formula; space group; system; functional; result
CoNi2Sn4; R-3m, rhombohedral; Ni-site Fe, 1 in every 8 substituted; PBEsol; "density of states within about 0.4 eV of the Fermi level 0.605 states/eV per atom; spin polarisation near the Fermi level -4.74 %; largest spin moment on one atom 1.610 μB"
NbO4Ti; Pmma, orthorhombic; -; N12; "density of states within about 0.4 eV of the Fermi level 0.580 states/eV per atom; spin polarisation near the Fermi level 14.67 %; largest spin moment on one atom 0.238 μB"
AlRhRuTi; F-43m, cubic; Al-site Ga, 1 in every 8 substituted; r2SCAN+SOC; density of states within about 0.4 eV of the Fermi level 0.135 states/eV per atom
TeZr; P-6m2, hexagonal; Te-site P, 1 in every 18 substituted; HSE06; density of states within about 0.4 eV of the Fermi level 0.182 states/eV per atom
Cr2Ti; Fd-3m, cubic; -; r²SCAN; density of states within about 0.4 eV of the Fermi level 0.583 states/eV per atom
B20 PtAl; P213; Mn substituting for Pt, 1 in 16; BEEF-vdW; "density of states within about 0.4 eV of the Fermi level 0.239 states/eV per atom; spin polarisation near the Fermi level -35.98 %; net spin moment of the cell 3.767 μB; largest spin moment on one atom 3.255 μB"
Ta3Pt; Pm-3n; -; r²SCAN; density of states within about 0.4 eV of the Fermi level 0.941 states/eV per atom
CoMoRuTi3; P4mm, tetragonal; neutral Co-on-Ru antisite, 24 atoms per supercell; LDA; density of states within about 0.4 eV of the Fermi level 0.851 states/eV per atom